{"formula": "(100)-oriented ferroelectric orthorhombic ZrO2 surface", "case": "slab thickness = 5.3 Å", "xc": "PBEsol", "CBM depth below vacuum [eV]": 3.6, "measured": "ZrO2 (phase not stated): electron affinity = 2.4 eV"}
{"formula": "Ge2 Mg1 O4 Sn1", "case": "nanosheet", "xc": "r2SCAN", "formation energy from the elements [eV atom⁻¹]": -1.5}
{"formula": "N2 Si1 Zn1", "sg": "P3m1", "xc": "PET-OMat-S (machine-learned potential)", "formation energy from the elements [eV atom⁻¹]": -0.5}
{"formula": "Al1 I1 Li1 P1", "sg": "R3m", "case": "Mg dopant on a Li site, 1 out of 7", "xc": "LDA", "density of states within about 0.4 eV of the Fermi energy [states/eV per atom]": 0.192}
{"formula": "HgZnTe2", "sg": "P3m1", "case": "(11-20) surface, 4.5 Å film", "xc": "PBE", "ionization energy [eV]": 5.5}
{"formula": "α-ZrNI", "sg": "Pmmn", "case": "sheet, 1 layer", "xc": "LDA", "theoretical lowest direct bandgap [eV]": 1.264}
{"formula": "S3 Se1 W2", "sg": "Cm", "case": "nanosheet, 2-layer stack", "xc": "PBE+D3(BJ)", "remark": "doubtful", "ionization energy [eV]": 5.5}
{"formula": "(100)-oriented Hf1 O6 Ru1 Sr2 surface", "sg": "I4/m", "case": "slab thickness = 8.4 Å", "xc": "PW91", "remark": "doubtful: it includes the strain energy of another functional's geometry", "specific surface energy [J/m2]": 1.3}
{"formula": "Bi1 Sb1 Se1 Te2", "sg": "R3m", "case": "nanosheet, thickness 1 layer", "xc": "PBE+D3(BJ)", "cleavage energy [J/m2]": 0.4}
{"formula": "(100)-oriented Mg3 O5 Zn2 surface", "sg": "C2/m", "case": "slab thickness = 8.6 Å", "xc": "TPSS", "work function Φ [eV]": 4.9}
{"formula": "CuPt-ordered InGaAs2", "sg": "R3m", "case": "(11-20) surface, 8.4 Å film", "xc": "PET-OMAD-S (machine-learned potential)", "specific surface energy [J/m2]": 0.5}
{"formula": "S2 Ta1", "case": "nanosheet", "xc": "PBE", "a-axis length [Å]": 3.381, "⟨dNN⟩ [Å]": 2.481, "geometric thickness (center to center of the outermost atoms) [Å]": 3.062, "avg. distance from Ta to its 6 NNs [Å]": 2.481}